Simulation summary

* Y6Ga2CN (P4/mmm), 1 + 1 superlattice: MVS N(E) within ~0.4 eV of EF 0.294 states/eV per atom
* Sc3BiSbTe (P2/m), 1 + 1 superlattice: AM05 N(E) within ~0.4 eV of EF 0.457 states/eV per atom
* Mo2NiPt (P2/m), 2 + 2 superlattice: PBEsol N(E) within ~0.4 eV of EF 0.768 states/eV per atom, VRH shear modulus G 113.7 GPa, VRH-averaged elastic modulus E 300.8 GPa, VRH Poisson's ratio 0.323, vL (polycrystal) 5.713 km s⁻¹, aggregate shear-wave velocity VS 2.922 km s⁻¹
* GdInAl2 (P4/mmm): optB88-vdW+U N(E) within ~0.4 eV of EF 0.369 states/eV per atom, spin polarization near EF -7.21 %, largest single-site spin moment (m_max) 6.912 μB
* VGe2 (I4/mmm): r2SCAN N(E) within ~0.4 eV of EF 0.446 states/eV per atom
* NiAs-type IrSn (P63/mmc): revTPSS N(E) within ~0.4 eV of EF 0.418 states/eV per atom
* D022 NbPd₃ (I4/mmm): BEEF-vdW N(E) within ~0.4 eV of EF 0.528 states/eV per atom
* HfGe₂ (Cmcm): r2SCAN N(E) within ~0.4 eV of EF 0.281 states/eV per atom
* ZrNbAl (P4/nmm): r2SCAN N(E) within ~0.4 eV of EF 0.822 states/eV per atom
* Sr₂Au (Fm-3m): PBEsol N(E) within ~0.4 eV of EF 0.937 states/eV per atom
* Ti₃Sb (Cmcm): HSE06 N(E) within ~0.4 eV of EF 0.766 states/eV per atom
* Ca₂Rh₂SiGeN₂ (P2₁/m), superlattice with 2/2 periodicity: LDA N(E) within ~0.4 eV of EF 0.207 states/eV per atom
* ZrPdGa (P6₃/mmc): mBEEF N(E) within ~0.4 eV of EF 0.515 states/eV per atom
* Co₂Zn₂SnGe (Cm), superlattice with 2/2 periodicity: vdW-DF N(E) within ~0.4 eV of EF 0.603 states/eV per atom
* Sc₄ZrTiO₂ (P-6m2), superlattice with 1/1 periodicity: MS2 N(E) within ~0.4 eV of EF 0.852 states/eV per atom
* PdAg2Se (Cmcm): HSE06 N(E) within ~0.4 eV of EF 0.099 states/eV per atom
* NiIrGe₂ (Pmc2₁), superlattice with 1/1 periodicity: LAK N(E) within ~0.4 eV of EF 0.300 states/eV per atom
* CdZn₂Sb₂ (P-3m1): HSE06 N(E) within ~0.4 eV of EF 0.200 states/eV per atom
* Ag6InSn (Cmme), 2 + 2 superlattice: r2SCAN N(E) within ~0.4 eV of EF 0.251 states/eV per atom
* IrCo₂Ni₂ (P4/n), superlattice with 2/2 periodicity: PBEsol N(E) within ~0.4 eV of EF 1.500 states/eV per atom, spin polarization near EF -10.81 %, largest single-site spin moment (m_max) 1.357 μB
* Ta₂WFe (P4/mmm): TM N(E) within ~0.4 eV of EF 0.696 states/eV per atom, spin polarization near EF 24.42 %, largest single-site spin moment (m_max) 1.106 μB
* Ta₆RhSb (Pm-3), superlattice with 1/1 periodicity: rev-vdW-DF2 N(E) within ~0.4 eV of EF 1.063 states/eV per atom
* MgLa₂C₂ (I4/mmm): rMGGAC N(E) within ~0.4 eV of EF 0.593 states/eV per atom
* TaTiCo₆ (I4mm), superlattice with 1/1 periodicity: vdW-DF-C09 N(E) within ~0.4 eV of EF 1.344 states/eV per atom, spin polarization near EF -9.04 %, largest single-site spin moment (m_max) 0.361 μB